Calculated properties

Calculations on a S dopant on a P site (SP) (4-fold site) in strontium rhodium phosphide (SrRh4P3) in P4/mmm (1 in 12) with rev-vdW-DF2 yield a mean density of states in a window of roughly ±0.4 eV centred on E_F of 0.389 states/eV per atom.
Calculations on a Zr dopant on a Ti site (ZrTi) (next to 4 Ga and 8 Ti) in intermetallic Ti2Ga in Cmcm (1 in 24) with r2SCAN yield a mean density of states in a window of roughly ±0.4 eV centred on E_F of 0.953 states/eV per atom.
Calculations on Zr5TiZn6 in Cmmm with HSE06 yield a mean density of states in a window of roughly ±0.4 eV centred on E_F of 0.328 states/eV per atom.
Calculations on Nb substituting for Co in B2 CoFe in Pm-3m (1 in 16) with r2SCAN yield a mean density of states in a window of roughly ±0.4 eV centred on E_F of 0.416 states/eV per atom, a spin polarisation in the vicinity of the Fermi level of -31.03 %, a net spin magnetic moment per cell of 73.69 μB and a largest on-site spin moment of 3.121 μB.
With HISS, we obtain for intermetallic V6RuCo in Pm-3 a mean density of states in a window of roughly ±0.4 eV centred on E_F of 0.473 states/eV per atom.
Calculations on UOTe in P4/nmm with HSE06 (remark: doubtful) yield a mean density of states in a window of roughly ±0.4 eV centred on E_F of 0.058 states/eV per atom and a spin polarisation in the vicinity of the Fermi level of 36.61 %.
Calculations on intermetallic Ca2Cu3ZnGa4 in P-4m2 with PBEsol yield a mean density of states in a window of roughly ±0.4 eV centred on E_F of 0.429 states/eV per atom.
With PBEsol, we obtain for a Sn dopant on a Ge site (SnGe) (12-fold site) in tantalum germanide (Ta8Ge5) in R-3m (1 in 10) a mean density of states in a window of roughly ±0.4 eV centred on E_F of 0.600 states/eV per atom.
Calculations on a Sr dopant on a Ca site (SrCa) in intermetallic CaPd6Bi in P4/mmm (1 in 4) with LDA yield a mean density of states in a window of roughly ±0.4 eV centred on E_F of 0.550 states/eV per atom.
With r2SCAN, we obtain for an In dopant on a W site (InW) in MnP-type WP in Pnma (1 in 16) a mean density of states in a window of roughly ±0.4 eV centred on E_F of 0.445 states/eV per atom.
Calculations on a Ti dopant on a Hf site (TiHf) in intermetallic HfCoAl2 in P4/mmm (1 in 8) with HSE06 yield a mean density of states in a window of roughly ±0.4 eV centred on E_F of 0.377 states/eV per atom, a spin polarisation in the vicinity of the Fermi level of -21.85 % and a largest on-site spin moment of 1.409 μB.
Calculations on a neutral Nb vacancy in Ti3Nb2Al2 in R-3m (28-atom cell) with HSE06 yield a mean density of states in a window of roughly ±0.4 eV centred on E_F of 0.669 states/eV per atom.
With r2SCAN, we obtain for a Ga dopant on a Si site (GaSi) in orthorhombic PtSi in Pnma (25% Ga) a mean density of states in a window of roughly ±0.4 eV centred on E_F of 0.204 states/eV per atom.
Calculations on a Si dopant on a Ge site (SiGe) in neptunium rhodium germanide (NpRh2Ge2) in I4/mmm (25% Si) with optB86b-vdW yield a mean density of states in a window of roughly ±0.4 eV centred on E_F of 1.571 states/eV per atom, a spin polarisation in the vicinity of the Fermi level of 67.56 %, a net spin magnetic moment per cell of 8.252 μB and a largest on-site spin moment of 3.747 μB.
With vdW-DF2, we obtain for a neutral Fe antisite on the Pt site (FePt) (next to 4 Fe, 4 Ni and 4 Pt) in intermetallic FePt4Ni3 in P4mm (32-atom cell) a mean density of states in a window of roughly ±0.4 eV centred on E_F of 1.151 states/eV per atom, a spin polarisation in the vicinity of the Fermi level of -40.79 %, a net spin magnetic moment per cell of 27.25 μB and a largest on-site spin moment of 2.982 μB.
With PBEsol, we obtain for the neutral Ge vacancy (VGe) in strontium gold germanide (SrAu3Ge) in C2/m (30-atom cell) a mean density of states in a window of roughly ±0.4 eV centred on E_F of 0.367 states/eV per atom.